{"formula": "Ge2STe", "sg": "#8", "case": "+1% (001) biaxial strain", "xc": "LDA", "energy relative to the unstrained cell [meV/atom]": 1.114, "mean in-plane stress, positive in tension [GPa]": 0.770}
{"formula": "Ag4Au2TaNbS8", "sg": "#115", "xc": "PET-MAD-S 1.6 (machine-learned potential)", "volume [Å³ per atom]": 27.4}
{"formula": "AlN", "sg": "F-43m", "case": "at 6 GPa", "xc": "HSE06+BSE", "refractive index at 589 nm with excitons": 2.250, "lab value": "AlN (P63mc) at ambient pressure: refractive index = 2.15 (at 413.3 nm)"}
{"formula": "SrCaZnBi2", "sg": "#36", "xc": "r2SCAN+D3(BJ)-ATM", "volume [Å³ per atom]": 30.8}
{"formula": "Ti3MnFe2", "sg": "#123", "case": "pressure: 8 GPa", "xc": "LDA", "density of states within about 0.2 eV of the Fermi level [states/eV per atom]": 0.731, "largest spin moment on one atom [μB]": 0.002}
{"formula": "KNa2H3", "sg": "#71", "xc": "r2SCAN", "mean electronic relative permittivity": 2.722, "long-wavelength refractive index (mean over directions)": 1.650}
{"formula": "Ag3Al5", "sg": "#35", "xc": "LDA", "density of states within about 0.2 eV of the Fermi level [states/eV per atom]": 0.365}
{"formula": "NbPtCu4", "sg": "F-43m", "xc": "r2SCAN", "volume [Å³ per atom]": 12.8}
{"formula": "Pb4Se2STe", "sg": "#8", "case": "uniaxial strain ε = +2% along [001]", "xc": "HSE06", "calculated band gap [eV]": 0.97}
{"formula": "LuCoIrGe2", "sg": "#119", "xc": "r2SCAN", "volume [Å³ per atom]": 16.2}
{"formula": "Au2HgGeTe4", "sg": "#121", "xc": "vdW-DF-cx", "density of states within about 0.2 eV of the Fermi level [states/eV per atom]": 0.162}
{"formula": "MgTl2SiSe4", "sg": "#121", "case": "+2% (001) biaxial strain", "xc": "WC", "calculated smallest direct gap [eV]": 0.732}